First-principles data

- Li2Pd2PtSN8 (C2/m): PBE mean interatomic distance between palladium and its 6 nearest neighbouring atoms 2.074 Å, mean interatomic distance between platinum and its 6 nearest neighbouring atoms 2.044 Å